Simulation summary

[AMSET (on r2SCAN's bands)] InBa3AsP2 (Cmce), light: sun, lifetime: 1, gap: HSE06, bands: semilocal: electron mobility (μe) of the cell's absorber = 18.3 cm²/Vs, hole mobility μp in the solar cell = 10.2 cm²/Vs